Simulation summary

Crystal, Space group, System, Method, Remark, Result
bare Ni(111), -, "ordered monolayer of the phosphonic acid C8H19O3P (R-PO(OH)2 → RPO3* + H2, R = octyl), 4.81 molecules per nm², 1 per cell", r2SCAN+rVV10 on rev-vdW-DF2 geometries, not checked against measurements, reaction energy per molecule relative to the uncoated surface and gas-phase molecules (negative = favorable) -1.94 eV; WF of the uncoated surface 5.04 eV
ruthenocene on a clean rhodium (111) surface, -, molecularly adsorbed at 1.01 per nm², vdW-DF2, "partly dissociated, with a bond stretched by over 18%; at best metastable, as a reacted form is lower in r2SCAN+rVV10", length of the shortest adsorbate-to-surface Ru-Rh bond 2.53 Å
diamond (carbon), -, "Mg substitutional next to a Si substitutional (MgC–SiC), charge +1, spin 1/2, about Cs symmetry, nucleus: C with 3 C at 1.47 to 1.66 Å and 1 Mg at 1.82 Å, 2.97 Å from the atom with the most spin, mean of 2 alike", DD-PBE0 on HSE06 geometries, probably depends on the cell's size, isotropic HFCC for ¹³C 6.67 MHz; dipolar ¹³C hyperfine coupling constant T (A∥ = a_iso + 2T) 5.42 MHz; net unpaired spin inside the atomic Voronoi polyhedron 0.042 electrons
H interstitial defect near the HfO2–GaN(0001) interface, -, "1.3 Angstrom into the amorphous HfO2 layer from interface 1, the Ga-face (0001) GaN/HfO2 interface, +1 state bonded to 1 O, -1 state bonded to 2 Hf, Fermi level at the top of the GaN valence band, against H2 molecules", DFT-r2SCAN, "one site in one model; the H stays a proton, with its electrons on the stack's own atoms; not checked against measurements", defect formation energy in charge state 0 1.32 eV
atomic boron incorporated interstitially just below the (10-10)-oriented Ru surface, -, "areal boron concentration 1.4 nm⁻², lowest-energy configuration with the atom 2.15–4.3 Å below the surface", rev-vdW-DF2, -, B z-coordinate relative to the top atoms of the clean slab (positive towards vacuum) -3.76 Å; shortest d(B–Ru) 2.02 Å; net charge on boron (Bader partitioning) -0.01 e
amorphous In-Zn oxide (In:Zn = 2:1), -, hydroxyl's H at interstitial H (charge +1), HSE06 on r2SCAN geometries, "such values missed their lab check, which had only other elements; a learned potential made the glass; some sites aren't minima in HSE06; some sites include a lasting rearrangement of the glass", "absolute ²H quadrupole coupling constant C_Q, averaged over 32 sites 0.235 MHz; ²H nuclear quadrupole coupling constant C_Q (absolute value, minimum over 32 sites) 0.143 MHz; ²H C_Q magnitude (max. of 32 sites) 0.305 MHz; 1σ dispersion in the magnitude of C_Q (e²qQ/h) for ²H over 32 sites 0.041 MHz; magnitude of the ²H quadrupole coupling constant C_Q (e²qQ/h), mean of 5 sites whose O bonds to 2 In 0.212 MHz; site-averaged ²H NMR quadrupolar coupling magnitude C_Q (10 sites whose oxygen is bonded to 2 indium and 1 zinc neighbours) 0.227 MHz"
α-cristobalite SiO2(101) with 4.9 single silanols per nm², -, "C atom (bonded to 3 H and C; one of 9 alike) of intact adsorbed Ga(tBu)3, coverage 0.61 per nm²", r2SCAN on r2SCAN+rVV10 geometries, -, "atoms-in-molecules (AIM) charge on C in the ground state -0.01 e; Bader charge on C in the core-hole state, including the charge of the hole -1.11 e; gain in QTAIM electron population of the adsorbate due to the core hole (exaggerates the charge transfer) 0.06; spread of the C 1s initial-state shifts across like atoms (highest minus lowest) 0.58 eV"
wurtzite zinc(II) oxide, "P63mc, hexagonal", "Mo replacing Zn (MoZn), charge +3, spin 1/2, about Cs symmetry, nucleus: O with 4 Zn at 1.94 to 1.98 Å, 4.02 Å from the atom with the most spin, mean of 2 alike", r2SCAN on HSE06 geometries, in a test radical the isotropic part was over 25% off the all-electron value, a_iso(¹⁷O) -3.17 MHz; ¹⁷O anisotropic HFCC A_aniso (A∥ = A_iso + 2A_aniso) -0.57 MHz
gas-phase proton-transfer reaction HfCl3F + HCl → HfCl4 + HF, -, -, transition-state theory with Eckart tunneling on ωB97M-V//ωB97X-D3(BJ), this method missed its lab check on rates, log10 of the per-collision reaction probability at 100 °C in the high-pressure limit -7.5; log10 of the per-collision reaction probability at 200 °C in the high-pressure limit -6.8; log10 of the per-collision reaction probability at 300 °C in the high-pressure limit -6.3; log10 of the per-collision reaction probability at 400 °C in the high-pressure limit -5.9
bare monoclinic-phase HfO2 (001) substrate, -, "C atom (bonded to 2 F and C, and to O of the surface) of intact adsorbed hexafluorobutadiene, adsorption density 0.95 nm⁻²", r2SCAN ΔSCF on r2SCAN+rVV10 geometries, "not checked against measurements; the surface is metastable, as it has a lower form; at best metastable, as a reacted form is lower; a bond of the surface opens", C 1s BE shift due to initial-state effects (ref. C bound to 2 F and C in C4F6 vapour) 1.50 eV
a Si vacancy near the interface of SiO2 on Si0.75Ge0.25(110) strained to Si, -, "6.5 Å into the Si0.75Ge0.25 from interface 2, at a site bonded to 2 Ge + 2 Si", DFT-HSE06, one site in one model; this method missed its lab check, "isotropic HFCC (29Si) of the atom with the largest spin population, charge state -1 -431.1 MHz"
clean α-Al2O3(1-102) surface, -, "ordered monolayer of the thiol C10H5F17S (R-SH → RS* + H*, R = 1H,1H,2H,2H-perfluorodecyl, H* on a surface anion), 2.74 × 10¹⁴ molecules/cm², 2 per cell", r2SCAN+rVV10 on rev-vdW-DF2 geometries, this kind of calculation missed its lab check; such changes were mostly too negative, "work function change upon coating (vacuum level shift, no band bending) 0.60 eV"